Simulation summary

Calculations on ordered Si0.5Ge0.5 (I-4m2, #119) with DFT-PBEsol yield a N(E) within ~0.2 eV of EF of 0.360 states/eV per atom. With AM05+U, we obtain for KLaV2O6 (potassium lanthanum vanadium oxide) (P4/mmm, #123) a N(E) within ~0.2 eV of EF of 0.235 states/eV per atom and a largest single-site spin moment (m_max) of 1.140 Bohr magnetons. Calculations on Cu3SbSe4 (I-42m, #121) (+4.5% [110]/[001] shear strain) with DFT-PBE yield a N(E) within ~0.2 eV of EF of 0.385 states/eV per atom, an energy difference ΔE with respect to the unstrained lattice of 4.211 meV per atom and a shear stress component of 1.248 GPa. With DFT-r2SCAN, we obtain for Pd2Ge (palladium germanide) (P6_3/mmc, #194) (at 12 GPa) a N(E) within ~0.2 eV of EF of 0.439 states/eV per atom. With WC, we obtain for Mn3Co3Sn2 (P-4m2) (-2.4% biaxial strain in the (001) plane, other dimensions held) a N(E) within ~0.2 eV of EF of 1.294 states/eV per atom, a DOS spin polarization near EF of -29.28 % and a largest single-site spin moment (m_max) of 2.701 Bohr magnetons. With rev-vdW-DF2, we obtain for CuPbO2 (P4mm) (remark: doubtful) a N(E) within ~0.2 eV of EF of 0.274 states/eV per atom. Calculations on CsCl-type LuHg with DFT-PBE yield a N(E) within ~0.2 eV of EF of 0.684 states/eV per atom, an average band velocity magnitude at EF of 5.390 10⁵ m/s, a Hill-averaged shear modulus GH of 28.67 GPa, a VRH-averaged elastic modulus E of 75.77 GPa, an elastic stiffness c11 of 93.42 GPa and an elastic stiffness c12 of 59.37 GPa. Calculations on fcc Pt with revTPSS yield a N(E) within ~0.2 eV of EF of 1.763 states/eV per atom, an average band velocity magnitude at EF of 4.289 10⁵ m/s, a Hill-averaged shear modulus GH of 67.81 GPa, a VRH-averaged elastic modulus E of 188.8 GPa, an elastic stiffness c11 of 357.6 GPa and an elastic stiffness c12 of 257.9 GPa. Experimentally, it has a shear modulus of 61 GPa (polycrystal, 291 K, pure, cast), a Young's modulus of 168 GPa (isotropic), a C11 of 346.7 GPa (single crystal, 300 K) and a C12 of 251 GPa (fcc).